Simulation summary

* low-density a-InGaZnO$_{4}$ model with ρ = 5.24 g·cm⁻³, Zn atom (neighbours O at 1.93, 1.98 and 2.08 Å; H at 1.60 Å; nearest metal Ga at 2.94 Å; 1.6 Å from the defect) at interstitial H (charge -1; as H on metal; nearest metals Zn at 1.6 Å, Zn at 1.7 Å, Ga at 2.7 Å, Zn at 3.1 Å and In at 3.1 Å): LAK on r2SCAN geometries (remark: such values missed their lab check; a learned potential made the glass; usually not the lowest form at this charge) nuclear quadrupole coupling constant C_Q of ⁶⁷Zn 24.0 MHz, EFG tensor asymmetry 0.57